Simulation summary

Crystal & System & Method & Remark & Result \\
\hline
amorphous In-Ga-Zn-O (In:Ga:Zn = 1:2:1) & O atom (bonded to 2 In, 1 Ga and 1 Zn; to 2 In and 1 Ga without the defect; 3.59 Å from the defect) at an O vacancy holding two H (charge +2; as one H on metal and a hydroxyl; the missing O was bonded to 2 Ga and 1 Zn; nearest metals Ga at 1.7 Å, Zn at 2.1 Å, Ga at 2.9 Å, Ga at 3.1 Å and Zn at 3.3 Å) & HSE06 on r2SCAN geometries & such values missed their lab check; a learned potential made the glass; includes a lasting rearrangement of the glass & quadrupole coupling C_Q of ¹⁷O 2.59 MHz \\
amorphous In-Ga-Zn oxide (In:Ga:Zn = 5:1:3) & O atom (bonded to 3 In and 1 Zn; to 4 In without the defect; 2.41 Å from the defect) at an O vacancy (charge +2; the missing O was bonded to 3 In and 1 Zn; nearest metals Zn at 2.2 Å, In at 2.4 Å, In at 2.5 Å, In at 2.6 Å and In at 3.0 Å) & DFT-r2SCAN & such values missed their lab check; a learned potential made the glass & quadrupole coupling C_Q of ¹⁷O -1.78 MHz; field-gradient asymmetry η 0.68 \\
a-InZnO (In:Zn = 1:2) & O atom (bonded to 1 In and 3 Zn; 3.18 Å from the defect) (the higher in coupling of 2 such) at an O vacancy holding one H (charge -1; as H on metal; the missing O was bonded to 3 In and 2 Zn; nearest metals In at 1.8 Å, Zn at 2.1 Å, In at 2.3 Å, In at 2.8 Å and Zn at 2.9 Å) & LAK on r2SCAN geometries & such values missed their lab check; a learned potential made the glass; it may ionize in a larger cell; metals trap two of the electrons, and in HSE06 such forms are almost never as stable as charge +1 & quadrupole coupling C_Q of ¹⁷O 2.03 MHz \\
amorphous In-Zn oxide (In:Zn = 1:1) & O atom (bonded to 2 In and 2 Zn; 3.09 Å from the defect) at an O vacancy holding two H (charge 0; as two H on metals; the missing O was bonded to 2 In and 2 Zn; nearest metals Zn at 2.0 Å, In at 2.1 Å, Zn at 2.5 Å, In at 2.7 Å and In at 3.4 Å) & HSE06 on r2SCAN geometries & such values missed their lab check; a learned potential made the glass; the structure isn't a minimum in HSE06 & quadrupole coupling C_Q of ¹⁷O 3.26 MHz \\
a-GaZnO (Ga:Zn = 1:5) & O atom (bonded to 1 Ga and 2 Zn; 2.91 Å from the defect) at an O vacancy holding one H (charge +1; as H on metal; the missing O was bonded to 1 Ga and 2 Zn; nearest metals Ga at 1.8 Å, Zn at 1.9 Å, Zn at 2.4 Å, Zn at 3.3 Å and Zn at 3.6 Å) & DFT-r2SCAN & such values missed their lab check; a learned potential made the glass & quadrupole coupling C_Q of ¹⁷O 4.87 MHz; field-gradient asymmetry η 0.42 \\
amorphous In-Ga-Zn oxide (In:Ga:Zn = 4:1:1) & O atom (bonded to 2 In and 1 Ga; 3.84 Å from the defect) at an O vacancy with one H 3.6 Å away (charge -1; as H on metal; the missing O was bonded to 2 In, 1 Ga and 1 Zn; the metals nearest to the vacant site are Zn at 1.8 Å, In at 1.8 Å, Zn at 2.5 Å, In at 2.7 Å and In at 3.5 Å) & LAK on r2SCAN geometries & such values missed their lab check; a learned potential made the glass; it may ionize in a larger cell; metals trap two of the electrons, and in HSE06 such forms are almost never as stable as charge +1 & quadrupole coupling C_Q of ¹⁷O 4.67 MHz \\
amorphous In-Ga oxide (In:Ga = 2:1) & O atom (bonded to 1 In and 2 Ga; to 3 In and 1 Ga without the defect; 2.45 Å from the defect) at an O vacancy with one H 2.6 Å away (charge -1; as H on metal; the missing O was bonded to 3 In and 1 Ga; the metals nearest to the vacant site are In at 1.7 Å, Ga at 2.2 Å, In at 2.2 Å, Ga at 2.5 Å and Ga at 3.5 Å) & LAK on r2SCAN geometries & such values missed their lab check; a learned potential made the glass; metals trap two of the electrons, and in HSE06 such forms are almost never as stable as charge +1 & quadrupole coupling C_Q of ¹⁷O -5.58 MHz \\
InGaZnO₄ in the amorphous phase & O atom (bonded to 2 In and 2 Ga; 2.78 Å from the defect) at an O vacancy (charge +2; the missing O was bonded to 2 In and 2 Ga; nearest metals In at 2.2 Å, Ga at 2.3 Å, Ga at 2.4 Å, In at 2.7 Å and Ga at 3.3 Å) & HSE06 on r2SCAN geometries & such values missed their lab check; a learned potential made the glass & quadrupole coupling C_Q of ¹⁷O -3.44 MHz \\
amorphous In-Ga-Zn oxide (In:Ga:Zn = 3:2:1) & O atom (bonded to 2 In and 1 Ga; 3.01 Å from the defect) at interstitial H (charge +1; as a hydroxyl; nearest metals Ga at 2.4 Å, In at 2.5 Å, In at 2.8 Å, In at 2.9 Å and In at 3.0 Å) & LAK on r2SCAN geometries & such values missed their lab check; a learned potential made the glass & quadrupole coupling C_Q of ¹⁷O 4.36 MHz \\
amorphous In-Ga-Zn-O (In:Ga:Zn = 2:3:1) & O atom (bonded to 2 Ga and 1 Zn; 3.74 Å from the defect) at an O vacancy holding two H (charge +2; as one H on metal and a hydroxyl; the missing O was bonded to 1 In, 2 Ga and 1 Zn; nearest metals Ga at 1.8 Å, Ga at 2.3 Å, In at 2.4 Å, Zn at 2.8 Å and Ga at 3.4 Å) & LAK on r2SCAN geometries & such values missed their lab check; a learned potential made the glass & quadrupole coupling C_Q of ¹⁷O 4.20 MHz \\
amorphous In-Ga-Zn-O (In:Ga:Zn = 3:1:2) & O atom (bonded to 2 In and 1 Zn; 3.72 Å from the defect) at interstitial H (charge -1; as a hydroxyl; nearest metals In at 2.5 Å, In at 2.6 Å, Zn at 2.6 Å, Zn at 2.7 Å and Zn at 2.7 Å) & DFT-r2SCAN & such values missed their lab check; a learned potential made the glass; metals trap two of the electrons, and in HSE06 such forms are almost never as stable as charge +1; includes a lasting rearrangement of the glass & quadrupole coupling C_Q of ¹⁷O 5.39 MHz; field-gradient asymmetry η 0.73 \\
amorphous In-Ga-Zn-O (In:Ga:Zn = 1:1:2) & O atom (bonded to 1 In, 1 Ga and 1 Zn; 3.42 Å from the defect) at an O vacancy holding two H (charge +2; as one H on metal and a hydroxyl; the missing O was bonded to 1 Ga and 2 Zn; nearest metals Ga at 1.9 Å, Zn at 2.0 Å, Zn at 2.5 Å, Ga at 3.3 Å and Zn at 3.4 Å) & DFT-r2SCAN & such values missed their lab check; a learned potential made the glass & quadrupole coupling C_Q of ¹⁷O 3.72 MHz; field-gradient asymmetry η 0.75 \\
amorphous In-Ga-Zn-O (In:Ga:Zn = 2:1:1) & O atom (bonded to 1 In and 2 Ga; 3.51 Å from the defect) at an O vacancy with one H 2.6 Å away (charge -1; as H on metal; the missing O was bonded to 1 In, 1 Ga and 2 Zn; the metals nearest to the vacant site are Ga at 1.6 Å, In at 1.7 Å, Zn at 2.2 Å, Zn at 2.3 Å and Zn at 3.6 Å) & LAK on r2SCAN geometries & such values missed their lab check; a learned potential made the glass; metals trap two of the electrons, and in HSE06 such forms are almost never as stable as charge +1 & quadrupole coupling C_Q of ¹⁷O 3.99 MHz \\
a-InZnO (In:Zn = 5:1) & O atom (bonded to 3 In; 3.43 Å from the defect) at an O vacancy holding one H (charge +1; as H on metal; the missing O was bonded to 3 In; nearest metals In at 2.1 Å, In at 2.3 Å, In at 2.4 Å, Zn at 3.1 Å and In at 3.8 Å) & HSE06 on r2SCAN geometries & such values missed their lab check; a learned potential made the glass & quadrupole coupling C_Q of ¹⁷O 4.53 MHz \\
amorphous In-Ga-Zn-O (In:Ga:Zn = 4:2:3) & O atom (bonded to 1 In and 2 Ga; 3.02 Å from the defect) at an O vacancy (charge +2; the missing O was bonded to 1 In, 1 Ga and 1 Zn; nearest metals In at 2.3 Å, Zn at 2.7 Å, Zn at 2.7 Å, Ga at 3.2 Å and Ga at 3.4 Å) & HSE06 on r2SCAN geometries & such values missed their lab check; a learned potential made the glass; includes a lasting rearrangement of the glass & quadrupole coupling C_Q of ¹⁷O 5.03 MHz \\
amorphous In-Ga oxide (In:Ga = 1:5) & O atom (bonded to 3 Ga at 1.83 to 2.02 Å), defect-free, quenched sample 4 & DFT-r2SCAN & such values missed their lab check; a learned potential made the glass & quadrupole coupling C_Q of ¹⁷O 5.73 MHz; field-gradient asymmetry η 0.47 \\